{"formula": "amorphous InGaZnO4 of low density (5.53 g/cm³)", "case": "O atom (neighbours Ga at 1.83 Å (which has 4 O), Zn at 1.96 Å (4 O), In at 2.06 Å (5 O)), defect-free, quenched sample 4, 1 eV broadening, energy scale calibrated to ZnO's measured peak", "xc": "r2SCAN with half a core hole", "remark": "not checked against measurements; a learned potential made the glass", "peak cross-section of the O K-edge absorption (1st of 4 peaks) [Mb]": 0.47, "peak cross-section of the O K-edge absorption (2nd of 4 peaks) [Mb]": 0.99, "peak cross-section of the O K-edge absorption (3rd of 4 peaks) [Mb]": 0.84, "peak cross-section of the O K-edge absorption (4th of 4 peaks) [Mb]": 0.73}